First-principles data

[transition-state theory with Eckart tunneling on r2SCAN-D4//ωB97X-D3(BJ)] gas-phase abstraction Si(CH3)3(N(CH3)2) + NH2 → Si(CH3)3(N(CH2)(CH3)) + NH3: log10 of the rate constant in cm³ molecule⁻¹ s⁻¹ (100 °C, high-pressure limit) = -11.2, log10 of the rate constant in cm³ molecule⁻¹ s⁻¹ (200 °C, high-pressure limit) = -11.6, log10 of the rate constant in cm³ molecule⁻¹ s⁻¹ (300 °C, high-pressure limit) = -11.9, log10 of the rate constant in cm³ molecule⁻¹ s⁻¹ (400 °C, high-pressure limit) = -12.0
[transition-state theory with Eckart tunneling on PBE0-D3(BJ)//ωB97X-D3(BJ)] protolytic elimination of HF from W(CH3O)F5 + CH3OH to form W(CH3O)2F4 in the gas phase (remark: the same calculation in ωB97M-V missed its lab check on rates): log10 of the rate constant in cm³ molecule⁻¹ s⁻¹ (100 °C, high-pressure limit) = -23.3, log10 of the rate constant in cm³ molecule⁻¹ s⁻¹ (200 °C, high-pressure limit) = -21.6, log10 of the rate constant in cm³ molecule⁻¹ s⁻¹ (300 °C, high-pressure limit) = -20.5, log10 of the rate constant in cm³ molecule⁻¹ s⁻¹ (400 °C, high-pressure limit) = -19.7
[transition-state theory with Eckart tunneling on PBE0-D3(BJ)//ωB97X-D3(BJ)] protolytic elimination of HBr from Ta(NH2)Br4 + NH3 to form Ta(NH2)2Br3 in the gas phase (remark: the same calculation in ωB97M-V missed its lab check on rates): log10 of the rate constant in cm³ molecule⁻¹ s⁻¹ (100 °C, high-pressure limit) = -17.0, log10 of the rate constant in cm³ molecule⁻¹ s⁻¹ (200 °C, high-pressure limit) = -16.3, log10 of the rate constant in cm³ molecule⁻¹ s⁻¹ (300 °C, high-pressure limit) = -15.8, log10 of the rate constant in cm³ molecule⁻¹ s⁻¹ (400 °C, high-pressure limit) = -15.4
[transition-state theory with Eckart tunneling on ωB97M-V//ωB97X-D3(BJ)] reaction of Ta(N(CH3)2)5 with Si2H6 in the gas phase to give TaH(N(CH3)2)4 and CH3N(CH3)SiH2SiH3 (remark: not checked against measurements): log10 of the rate constant in cm³ molecule⁻¹ s⁻¹ (100 °C, high-pressure limit) = -21.3, log10 of the rate constant in cm³ molecule⁻¹ s⁻¹ (200 °C, high-pressure limit) = -20.1, log10 of the rate constant in cm³ molecule⁻¹ s⁻¹ (300 °C, high-pressure limit) = -19.3, log10 of the rate constant in cm³ molecule⁻¹ s⁻¹ (400 °C, high-pressure limit) = -18.8
[transition-state theory with Eckart tunneling on PBE0-D3(BJ)//ωB97X-D3(BJ)] homogeneous gas-phase ligand exchange Nb(N(CH3)2)5 + SiH2Cl2 → Nb(N(CH3)2)4Cl + SiH2ClN(CH3)2 (remark: not checked against measurements): log10 of the rate constant in cm³ molecule⁻¹ s⁻¹ (100 °C, high-pressure limit) = -19.9, log10 of the rate constant in cm³ molecule⁻¹ s⁻¹ (200 °C, high-pressure limit) = -19.3, log10 of the rate constant in cm³ molecule⁻¹ s⁻¹ (300 °C, high-pressure limit) = -18.9, log10 of the rate constant in cm³ molecule⁻¹ s⁻¹ (400 °C, high-pressure limit) = -18.6
[transition-state theory with Eckart tunneling on r2SCAN-D4//ωB97X-D3(BJ)] the gas-phase ligand exchange WH(O)2Cl + AlH3 → WH2(O)2 + AlH2Cl (remark: not checked against measurements; in ωB97M-V at 300 °C it's limited by collisions, so only an upper bound; overstated, as the saddle lies below the reactants; the pair may be trapped as a complex): log10 of the rate constant in cm³ molecule⁻¹ s⁻¹ (100 °C, high-pressure limit) = -9.4, log10 of the rate constant in cm³ molecule⁻¹ s⁻¹ (200 °C, high-pressure limit) = -9.4, log10 of the rate constant in cm³ molecule⁻¹ s⁻¹ (300 °C, high-pressure limit) = -9.3, log10 of the rate constant in cm³ molecule⁻¹ s⁻¹ (400 °C, high-pressure limit) = -9.3
[transition-state theory with Eckart tunneling on CCSD(T)//ωB97X-D3(BJ)] vapor-phase ligand metathesis of AlHCl2 with SiH4 giving AlH2Cl and SiH3Cl (remark: not checked against measurements): log10 of the rate constant in cm³ molecule⁻¹ s⁻¹ (100 °C, high-pressure limit) = -25.1, log10 of the rate constant in cm³ molecule⁻¹ s⁻¹ (200 °C, high-pressure limit) = -22.6, log10 of the rate constant in cm³ molecule⁻¹ s⁻¹ (300 °C, high-pressure limit) = -20.9, log10 of the rate constant in cm³ molecule⁻¹ s⁻¹ (400 °C, high-pressure limit) = -19.6
[transition-state theory with Eckart tunneling on r2SCAN-D4//ωB97X-D3(BJ)] the gas-phase oxidative addition RhCl3 + N2H4 → Rh(NH2)2Cl3 (remark: the same calculation in ωB97M-V missed its lab check on rates; a ground state's spin is unsure; spin-contaminated; may be far slower at low pressure; the pair may be trapped as a complex): log10 of the rate constant in cm³ molecule⁻¹ s⁻¹ (100 °C, high-pressure limit) = -9.4, log10 of the rate constant in cm³ molecule⁻¹ s⁻¹ (200 °C, high-pressure limit) = -9.4, log10 of the rate constant in cm³ molecule⁻¹ s⁻¹ (300 °C, high-pressure limit) = -9.7, log10 of the rate constant in cm³ molecule⁻¹ s⁻¹ (400 °C, high-pressure limit) = -10.1
[transition-state theory with Eckart tunneling on ωB97M-V//ωB97X-D3(BJ)] the gas-phase protolysis Nb(OH)Cl4 + H2O → Nb(OH)2Cl3 + HCl (remark: this method missed its lab check on rates): log10 of the rate constant in cm³ molecule⁻¹ s⁻¹ (100 °C, high-pressure limit) = -14.7, log10 of the rate constant in cm³ molecule⁻¹ s⁻¹ (200 °C, high-pressure limit) = -14.5, log10 of the rate constant in cm³ molecule⁻¹ s⁻¹ (300 °C, high-pressure limit) = -14.3, log10 of the rate constant in cm³ molecule⁻¹ s⁻¹ (400 °C, high-pressure limit) = -14.1
[transition-state theory with Eckart tunneling on PW6B95-D3(BJ)//ωB97X-D3(BJ)] gas-phase ligand exchange AlH(CH3CH(CH3)O)(CH3) + SiH4 → AlH2(CH3CH(CH3)O) + SiH3CH3 (remark: not checked against measurements): log10 of the rate constant in cm³ molecule⁻¹ s⁻¹ (100 °C, high-pressure limit) = -28.6, log10 of the rate constant in cm³ molecule⁻¹ s⁻¹ (200 °C, high-pressure limit) = -25.6, log10 of the rate constant in cm³ molecule⁻¹ s⁻¹ (300 °C, high-pressure limit) = -23.5, log10 of the rate constant in cm³ molecule⁻¹ s⁻¹ (400 °C, high-pressure limit) = -22.1
[transition-state theory with Eckart tunneling on CCSD(T)//ωB97X-D3(BJ)] protolytic elimination of HCl from ZrCl2F2 + HF to form ZrClF3 in the gas phase (remark: the same calculation in ωB97M-V missed its lab check on rates; overstated, as the saddle lies below the reactants; its basis overbinds saddles with such heavy atoms, so the barrier is probably too low): log10 of the rate constant in cm³ molecule⁻¹ s⁻¹ (100 °C, high-pressure limit) = -12.9, log10 of the rate constant in cm³ molecule⁻¹ s⁻¹ (200 °C, high-pressure limit) = -12.9, log10 of the rate constant in cm³ molecule⁻¹ s⁻¹ (300 °C, high-pressure limit) = -12.9, log10 of the rate constant in cm³ molecule⁻¹ s⁻¹ (400 °C, high-pressure limit) = -12.8
[transition-state theory with Eckart tunneling on ωB97M-V//ωB97X-D3(BJ)] the gas-phase protolysis MoOCl4 + CH3SH → MoO(CH3S)Cl3 + HCl (remark: this method missed its lab check on rates): log10 of the rate constant in cm³ molecule⁻¹ s⁻¹ (100 °C, high-pressure limit) = -17.1, log10 of the rate constant in cm³ molecule⁻¹ s⁻¹ (200 °C, high-pressure limit) = -16.5, log10 of the rate constant in cm³ molecule⁻¹ s⁻¹ (300 °C, high-pressure limit) = -16.1, log10 of the rate constant in cm³ molecule⁻¹ s⁻¹ (400 °C, high-pressure limit) = -15.8